How well do first-principles methods describe pyrite-type CdSe2 (Pa-3)?

Lattice constant a: experiment: 6.615 Å (pyrite type, high-pressure phase) | calculated: PBE 6.747 Å; r2SCAN 6.682 Å; PBEsol 6.612 Å